DFT results

1. MnNiSb2 (P-3m1): HSE (remark: not the ground state) formation energy -0.27 eV per atom
2. Ti2WFe3 (P4/mmm): BEEF-vdW formation energy -0.20 eV per atom
3. Nb2CoAl3 (No. 166): HSE formation energy -0.38 eV per atom
4. CuHfNS (No. 166): GGA-PBEsol formation energy -1.22 eV per atom
5. LaLuO3 (lanthanum lutetium oxide) (No. 13): r²SCAN (remark: doubtful: it includes the strain energy of another functional's geometry) formation energy -3.76 eV per atom
6. VZrInAl (No. 99): RPA@r²SCAN formation energy -0.21 eV per atom
7. VSiCSn (Pmm2): r²SCAN formation energy 0.68 eV per atom
8. In5AlP3Sb3 (No. 156): SCAN+rVV10 formation energy -0.20 eV per atom